First-principles data

tetragonal tungsten silicide, H_i (q = 0), 27-atom supercell at +1% (001) epitaxial strain | DFT-PBE | maximum host-atom displacement: 0.153 Å
CoNiSi4 (11-20) (R-3m), 5.7 Å thin film | DFT-PBEsol | surface energy per unit area: 1.85 J/m2